Substitutional chlorine on the selenium site (Cl(Se)) (site 1 of 4) in WSSe (space group No. 156) (substitution level 1/12) was studied in r2SCAN+rVV10+SOC (remark: doubtful: it includes the strain energy of another functional's geometry), where its substitution energy equals 1.06 eV.

Within r²SCAN, substitutional antimony on the germanium site (Sb(Ge)) in melilite-type Ba2ZnGe2O7 (substitution level 1/4) is found to have a substitution energy of 2.55 eV.

Li substituting for Na (site 2 of 2) in Na2AlInSi4O12 (space group C2) (1 in 4) was studied in PET-OMat-S+D3(BJ) (machine-learned potential), where its substitution energy equals -0.07 eV.

Within PET-OMat-S (machine-learned potential), substitutional tantalum on the niobium site (Ta(Nb)) in ScNbO4 (space group No. 26) (substitution level 1/4) is found to have a substitution energy of -1.04 eV.

Within MACE-MPA-0 (machine-learned potential), substitutional zinc on the mercury site (Zn(Hg)) (next to 1 Se and 3 Te) in ordered HgSe0.5Te0.5 (space group No. 156) (substitution level 1/18) is found to have a substitution energy of -0.74 eV.

Bi substituting for Te (site 1 of 4) in WMo3Se4Te4 (space group P3m1) (1 in 16) was studied in optB88-vdW (remark: doubtful: it includes the strain energy of another functional's geometry), where its substitution energy equals 1.33 eV.

Within PBE+D3(BJ), substitutional phosphorus on the antimony site (P(Sb)) (site 5 of 5) in Ga4Al4As3Sb5 (space group No. 1) (substitution level 1/10) (remark: doubtful: it includes the strain energy of another functional's geometry) is found to have a substitution energy of -0.80 eV.

Within GGA-PBEsol, O substituting for F (site 3 of 3) in Ba2HF3 (space group R3m) (1 in 12) is found to have a substitution energy of 3.96 eV.

Pd substituting for Pt in PtTe (space group R-3m) (1 in 14) was studied in DFT-LDA (remark: doubtful: it includes the strain energy of another functional's geometry), where its substitution energy equals -0.03 eV.

I substituting for S (site 2 of 3) in Zn5S3Se2 (space group Cm) (1 in 9) was studied in GGA-PBEsol (remark: doubtful), where its substitution energy equals 2.23 eV.

Substitutional niobium on the tungsten site (Nb(W)) in TaWS4 (space group No. 187) (substitution level 1/4) was studied in GGA-PBE (remark: doubtful: it includes the strain energy of another functional's geometry), where its substitution energy equals -0.88 eV.

Within GGA-PBEsol, Sn substituting for B in a sheet of BN (under +1.6% of biaxial strain in its plane, 1 in 16) is found to have a substitution energy of 5.66 eV.

Al substituting for Ge in GeSi3C3Sn (space group P3m1) (1 in 4) was studied in DFT-LDA (remark: doubtful: it includes the strain energy of another functional's geometry), where its substitution energy equals 0.03 eV.

Within GGA-PBEsol, substitutional gallium on the aluminum site (Ga(Al)) (6-fold site) in theta-Al2O3 (substitution level 1/12) is found to have a substitution energy of 3.02 eV.

Within GGA-PBE, substitutional mercury on the aluminum site (Hg(Al)) in ordered Ga0.75Al0.25As (space group No. 156) (substitution level 1/4) is found to have a substitution energy of 1.80 eV.

Substitutional chlorine on the selenium site (Cl(Se)) (site 1 of 2) in Zn3SSe2 (space group No. 156) (substitution level 1/8) was studied in GGA-PBE, where its substitution energy equals 1.09 eV.